Computed values

| Compound | Symmetry | Method | K_0 [GPa] |
|---|---|---|---|
| tetragonal ordered Sn₀.₅Ge₀.₂₅Si₀.₂₅ | P4̄m2 | SOGGA | 58 |
| cubic AgPd₆Pt | Fm3̄m | GGA-PBEsol | 204 |